| formula | space group | method | average volume per atom [Å^3/atom] |
|---|---|---|---|
| Ca<sub>2</sub>Mg(CO<sub>3</sub>)<sub>3</sub> | P31c | r2SCAN+rVV10 | 11 |
| SrZrN2 | R-3m | r2SCANh | 14 |
| ZnAlAsSe | Pmm2 | HSE06 | 23 |
| LuGa<sub>8</sub>V<sub>7</sub>O<sub>24</sub> | P-3m1 | r2SCAN+U | 11 |
| Ag2Te3S | P21/c | HSE06 | 32 |
| Ti<sub>2</sub>Nb<sub>2</sub>C<sub>3</sub> | R-3m | r2SCAN | 12 |
| CsHgScTe<sub>3</sub> | Cmcm | r2SCAN+rVV10 | 35 |
| La<sub>2</sub>C<sub>2</sub>S | C2/c | r2SCAN | 21 |